Simulation summary

| Formula | System | Method | Nuclear quadrupole coupling constant (NQCC) of gallium-69 [MHz] | Asymmetry parameter η | ∫(ρ↑ − ρ↓) dV over the atom's Voronoi cell [electrons] | Spin-up minus spin-down p occupation in the atom's PAW sphere [electrons] | N_d↑ − N_d↓ in the atom's PAW sphere [electrons] |
|---|---|---|---|---|---|---|---|
| gallium(III) nitride (GaN) | Ca–vacancy complex (CaGa–VN), charge +1, spin 1/2, about Cs symmetry, nucleus: Ga with 3 N at 1.88 to 1.89 Å, 3.61 Å from the atom with the most spin | HSE06 hybrid DFT | 90.7 | 0.06 | 0.126 | 0.028 | 0.008 |